At the PBEsol level, intermetallic Ta3Mo (P2/m, No. 10) shows a mean atomic volume of 17.0 Å3/atom.
According to WC, PdNi3Si4 (Pm) has a theoretical band gap of 0.00 eV.
At the PET-OMAD-S (machine-learned potential) level, Mg3S2Te (P3m1, No. 156) shows a VRH shear modulus G of 15.00 GPa, an E_Hill of 40.65 GPa, an elastic stiffness constant C11 of 71.29 GPa, an elastic stiffness constant C12 of 37.23 GPa, an elastic stiffness constant C13 of 31.18 GPa and an elastic stiffness constant C33 of 78.39 GPa.
At the PBE level, rock-salt potassium chloride (Fm-3m, No. 225) shows a static dielectric constant ε_0 of 5.4. Measurements on it find a static permittivity of 4.68 (temperature doubtful, printed as about 20 K).
At the PBE+U level, KFeHfF7 (potassium iron hafnium fluoride) (Cmcm, No. 63) shows a formation enthalpy of -3.54 eV per atom.
According to PBE, intermetallic AuPdSn2 (P-3m1, No. 164) (lattice parameters set to AuCuSn2 values) has a mean nearest-neighbour distance of 2.724 Å and an avg. NN distance at the Pd site (8 neighbors) of 2.751 Å.
According to PBE0@PBE, a two-dimensional crystal of boron nitride has a theoretical minimum direct band gap of 6.848 eV.
At the LDA level, a two-dimensional crystal of FePTe3 (uniaxial strain of +2% in the sheet plane, transverse to the shortest primitive vector) shows an E_vac − E_VBM of 4.93 eV.
At the PBEsol level, FeCo2Pt (Pmm2) (+0.8% uniaxial strain along [010]) shows a density of electronic states g(E) within roughly 0.2 eV on either side of the Fermi level of 0.921 states/eV per atom, a spin polarization around the Fermi energy of -57.53 %, a maximum atom-resolved spin moment of 2.706 μ_B, an energy relative to the unstrained structure of 0.785 meV/atom and an applied uniaxial stress (σ > 0 for tension) of 2.684 GPa.
According to PBEsol, NaLaZr2O6 (sodium lanthanum zirconium oxide) (Imm2, No. 44) has a formation enthalpy of -3.26 eV per atom.
At the PBE+D3(BJ) level, ordered Hf0.5Zr0.5S2 (P-3m1, No. 164) (-0.8% biaxial strain parallel to (0001)) shows a theoretical minimum direct band gap of 1.470 eV.
According to PBEsol, ordered In0.5Al0.5N (P3m1, No. 156) has a mean atomic volume of 12.9 Å3/atom.